Calculated properties

GeS2 [P42/nmc] by rev-vdW-DF2 => onset of strong absorption (10 per μm) 3.034 eV, reflectance at 589 nm 24.94 %, refractive index at 589 nm 2.980, extinction coefficient at 589 nm 0.202, refractive index at 193 nm 1.952, extinction coefficient at 193 nm 1.969 [measured: GeS2 (amorphous): refractive index 2.1635 (at 532 nm)]